Calculated properties

Crystal; Case; Method; Average N–Ga bond length (3 bonds of the defect N, 64-site supercell, single k-point) [angstrom]
gallium arsenide (GaAs); complex of As on the Ga site and a N-for-As substitution, defect charge 0, point group C3v; PBEsol at r2SCAN's lattice; 1.935